We ran PET-MAD-S 1.6 (machine-learned potential) on Al2GeTe [I-42d, #122] (applied [100]–[001] shear of +2.25%) and found that its strain energy is 1.706 meV atom⁻¹ and its stress in shear is 0.932 GPa. When B2 CoFe (-3% (111) biaxial strain, out-of-plane dimension fixed) is calculated with EAM (force field), the strain energy is 32.45 meV atom⁻¹ and the mean in-plane normal stress in the tension-positive convention is -16.47 GPa. When K2NaBi [P63/mmc] (-3% biaxial strain in the (0001) plane) is calculated with MACE-MPA-0 (machine-learned potential), the strain energy is 8.228 meV atom⁻¹ and the mean in-plane normal stress in the tension-positive convention is -1.079 GPa. When Mg3Zn2Se2Te3 [R3m] (+2% biaxial strain in the (10-10) plane) is calculated with r2SCAN, the strain energy is 5.548 meV atom⁻¹ and the mean in-plane normal stress in the tension-positive convention is 1.520 GPa. When Ga8TeSe7 [P3m1] (-1.5% uniaxial strain along [11-20]) is calculated with r2SCAN+D3(BJ), the strain energy is 1.698 meV atom⁻¹ and the applied uniaxial stress (σ > 0 for tension) is -1.455 GPa. We ran r2SCAN+D4 on wurtz-kesterite Cu2S4SiZn (+1.5% (001) biaxial strain, out-of-plane dimension fixed) and found that its strain energy is 5.156 meV atom⁻¹ and its mean in-plane normal stress in the tension-positive convention is 3.009 GPa. We ran r2SCAN on C3GeSi2 [Cm, #8] (+2% (001) biaxial strain) and found that its strain energy is 12.62 meV atom⁻¹ and its mean in-plane normal stress in the tension-positive convention is 8.746 GPa. When ClO6PtRb [P312, #149] (under uniaxial strain of -0.5% in the [0001] direction) is calculated with r2SCAN+rVV10, the strain energy is 0.078 meV atom⁻¹ and the applied uniaxial stress (σ > 0 for tension) is -0.354 GPa. When ordered Ba0.5Sr0.5O2 [Cmmm, #65] (-0.5% (100) biaxial strain) is calculated with BEEF-vdW, the strain energy is 0.463 meV atom⁻¹ and the mean in-plane normal stress in the tension-positive convention is -0.656 GPa. We ran PET-OMat-S (machine-learned potential) on FeMnZn4 [P4/mmm, #123] (ε = +1.6% along [100], all other strain components zero) and found that its strain energy is 1.691 meV atom⁻¹ and its applied uniaxial stress (σ > 0 for tension) is 2.336 GPa. We ran PBEsol on ordered Mg0.75Zn0.25O [P-6m2, #187] (+1.5% (0001) biaxial strain) and found that its strain energy is 3.268 meV atom⁻¹ and its mean in-plane normal stress in the tension-positive convention is 3.385 GPa. When K2NiF4-type Ca2O4Si (applied [001]–[100] shear of +4.5%) is calculated with MACE-MPA-0 (machine-learned potential), the strain energy is 7.734 meV atom⁻¹ and the stress in shear is 4.974 GPa. When MgBiO3 [R-3] (+1% biaxial strain in the (10-10) plane) is calculated with r2SCAN+D4, the strain energy is 2.053 meV atom⁻¹ and the mean in-plane normal stress in the tension-positive convention is 2.439 GPa. We ran BLYP on Ba2ZnWO6 [Fm-3m] (+2.4% biaxial strain in the (110) plane) and found that its strain energy is 10.73 meV atom⁻¹ and its mean in-plane normal stress in the tension-positive convention is 4.722 GPa. When geikielite (MgO3Ti) [R-3, #148] (+1% (11-20) biaxial strain) is calculated with PET-OMat-S+D3(BJ) (machine-learned potential), the strain energy is 1.865 meV atom⁻¹ and the mean in-plane normal stress in the tension-positive convention is 2.859 GPa. When Ag2Cl6InNa [R3, #146] (-4.5% (0001) biaxial strain) is calculated with WC, the strain energy is 13.00 meV atom⁻¹ and the mean in-plane normal stress in the tension-positive convention is -1.741 GPa. When CdSiN2 [I-42d] (-1.2% biaxial strain in the (001) plane) is calculated with SOGGA, the strain energy is 2.294 meV atom⁻¹ and the mean in-plane normal stress in the tension-positive convention is -2.600 GPa. We ran r2SCAN on TiSiC2 [P-4m2] (+1.6% uniaxial strain along [100]) and found that its strain energy is 2.784 meV atom⁻¹ and its applied uniaxial stress (σ > 0 for tension) is 4.759 GPa. We ran LDA+SOC on ordered AlAs0.5Sb0.5 [P3m1, #156] (+1% (0001) biaxial strain, out-of-plane dimension fixed) and found that its strain energy is 2.288 meV atom⁻¹ and its mean in-plane normal stress in the tension-positive convention is 1.472 GPa. When In2GeTe [I-42d] (-0.8% biaxial strain in the (001) plane) is calculated with vdW-DF-cx, the strain energy is 0.508 meV atom⁻¹ and the mean in-plane normal stress in the tension-positive convention is -0.452 GPa. When BrCsF2 [R-3m, #166] (-1.5% (0001) biaxial strain) is calculated with r2SCAN, the strain energy is 1.042 meV atom⁻¹ and the mean in-plane normal stress in the tension-positive convention is -0.482 GPa. When C3NSc5 [P6_3mc, #186] (applied [0001]–[1-100] shear of +4.5%) is calculated with SOGGA, the strain energy is 2.163 meV atom⁻¹ and the stress in shear is 1.427 GPa. We ran r2SCAN on F5KZr [Immm, #71] (-1.5% (001) biaxial strain) and found that its strain energy is 3.354 meV atom⁻¹ and its mean in-plane normal stress in the tension-positive convention is -1.859 GPa. When O6Pb3Sn [R-3, #148] (under uniaxial strain of +2% in the [11-20] direction) is calculated with MACE-MPA-0+D3(BJ) (machine-learned potential) (remark: doubtful), the strain energy is -2.190 meV atom⁻¹ and the applied uniaxial stress (σ > 0 for tension) is 2.479 GPa. We ran PBEsol on ordered In0.8Al0.2N [R3m, #160] (ε = -4.5% along [1-100], all other strain components zero) and found that its strain energy is 22.34 meV atom⁻¹ and its applied uniaxial stress (σ > 0 for tension) is -11.18 GPa. We ran PBEsol on beta-Ge3N4 [P63/m] (-3% biaxial strain in the (10-10) plane, other dimensions held) and found that its strain energy is 32.90 meV atom⁻¹ and its mean in-plane normal stress in the tension-positive convention is -15.04 GPa. We ran r2SCAN on monoclinic O3Sc2 (under uniaxial strain of +1.5% in the [001] direction) and found that its strain energy is 2.386 meV atom⁻¹ and its applied uniaxial stress (σ > 0 for tension) is 4.545 GPa. When CdF4In2 [I4/mmm, #139] (+3.6% (001) biaxial strain) is calculated with optB88-vdW, the strain energy is 11.33 meV atom⁻¹ and the mean in-plane normal stress in the tension-positive convention is 3.114 GPa. When BrCoO6Sr [P312, #149] (ε = +1% along [0001], all other strain components zero) is calculated with PBEsol, the strain energy is 0.551 meV atom⁻¹ and the applied uniaxial stress (σ > 0 for tension) is 1.412 GPa. When 4H-CSi (-1.5% (11-20) biaxial strain) is calculated with GFN1-xTB (tight binding), the strain energy is 7.358 meV atom⁻¹ and the mean in-plane normal stress in the tension-positive convention is -7.060 GPa. When ordered In0.75Ga0.25P0.75Sb0.25 [R3m, #160] (ε = +3% along [1-100], all other strain components zero) is calculated with r2SCAN, the strain energy is 8.415 meV atom⁻¹ and the applied uniaxial stress (σ > 0 for tension) is 3.319 GPa. When As2BiGa4P [I-4, #82] (+1.6% (110) biaxial strain, out-of-plane dimension fixed) is calculated with r2SCAN, the strain energy is 6.032 meV atom⁻¹ and the mean in-plane normal stress in the tension-positive convention is 2.417 GPa.